Simulation summary

Within LAK, Zr4CdAg (space group P4/mmm) is found to have a density of states within about 0.2 eV of the Fermi level of 0.745 states/eV per atom. TaNb2W2Ru (space group Cmmm) was studied in PBEsol, where its density of states within about 0.2 eV of the Fermi level equals 0.809 states/eV per atom, its shear modulus (Hill average) equals 87.37 GPa, its Young's modulus (Hill average) equals 235.2 GPa, its Drude plasma energy (mean over directions) equals 5.647 eV, its resistivity times mean free path, ρλ (mean over directions) equals 8.995 10⁻¹⁶ Ω m² and its Poisson's ratio (Hill average) equals 0.346. In2Al2N3As (space group Pmm2) was studied in LAK, where its density of states within about 0.2 eV of the Fermi level equals 0.094 states/eV per atom. LaPdSi (space group P6_3/mmc) was studied in r²SCAN, where its density of states within about 0.2 eV of the Fermi level equals 0.825 states/eV per atom, its Drude plasma energy (mean over directions) equals 4.513 eV, its Drude plasma energy (in the basal plane) equals 5.323 eV, its Drude plasma energy (along c) equals 2.107 eV, its resistivity times mean free path, ρλ (mean over directions) equals 13.79 10⁻¹⁶ Ω m² and its resistivity times mean free path, ρλ (in the basal plane) equals 10.22 10⁻¹⁶ Ω m².